Formula  Symmetry  Method  Remark  net magnetization [Bohr magnetons per atom]
SnIrTiLi  F-43m  DFT-r2SCAN  -  0.00
Au5CaSi  P4/mmm  DFT-r2SCAN  -  0.00
Sc2YLaO6  Pmc21  DFT-r2SCAN  -  0.00
NbBaS2  P2/c  DFT-r2SCAN  -  0.00
MoV2B6  C2/m  DFT-PBE  -  0.00
ThCo3Cu2  P6/mmm  DFT-r2SCAN  the magnetic order is undecided  0.59
W3MnB4  Amm2  DFT-r2SCAN  -  0.30
tetragonal GeS2  I-42d  HSEsol  -  0.00
Mn3Co2O8  R3m  r²SCAN+U  -  0.23
WNb3GdC5  R3m  DFT-r2SCAN  -  0.70
mercury(II) molybdate (HgMoO4)  C2/c  DFT-PBE  -  0.00
Sn2Sc2Li  P4/mbm  DFT-PBE  -  0.00
SiO2N  I41/amd  DFT-r2SCAN  -  0.00
magnesium alanate (MgAl2H8)  Immm  DFT-r2SCAN  -  0.00
NiLiNaF6  P321  r²SCAN+U  -  0.00
CsInTe2  I-42d  DFT-r2SCAN  -  0.00